DFT results

[r²SCAN] β-N4Si3 [P6_3/m], Ge–P complex (Ge_Si–P_Si), charge +1, atom: N with 1 P at 1.64 Å, 1 Si at 1.77 Å and 1 Ge at 1.88 Å, 1.6 Å from the defect: ground-state partial charge on nitrogen from Bader analysis = -2.08 e, Bader charge difference Δq of N (defective minus pristine crystal) = 0.25 e